DFT results

According to DFT (r2SCAN), the (121) face of orthorhombic Cu4Pt4La3 (Immm, orthorhombic) (remark: on (121), nearest to Cu and Pt) has an energy of CH4's fragments side by side in r2SCAN of 0.24 eV.

At the DFT (r2SCAN) level, the (001) face of tetragonal Co2PrP2 (I4/mmm, tetragonal) (remark: on (001), nearest to P and Pr) shows an energy of CH4's fragments side by side in r2SCAN of 0.32 eV.

At the DFT (r2SCAN) level, the (100) face of monoclinic Zn2IrNi2 (C2/m, monoclinic) (remark: on the first side of (100), C next to Ir, H to Ir and Ni) shows an energy of CH4's fragments side by side in r2SCAN of -0.19 eV.

At the DFT (r2SCAN) level, the (10-12) face of hexagonal PbCuTm (P63mc, hexagonal) (remark: on the Cu side of (10−12), nearest to Cu) shows an energy of CH4's fragments side by side in r2SCAN of -1.05 eV.